According to HSE06, a C atom (bonded to 4 Si at 1.85 to 1.97 Å; 3.7 Å from the defect's centre; 3.9 Å into the 4H-SiC from the interface at the Si face (0001) of 4H-SiC) at interstitial H (charge -1; 2.5 Å into the 4H-SiC from the interface at the Si face (0001) of 4H-SiC) in a stack of 4H-SiC with a nitrided SiO2 dielectric on its polar faces (remark: one small model of the interface) has a ground-state C partial charge from intrinsic atomic orbitals of -1.09 e.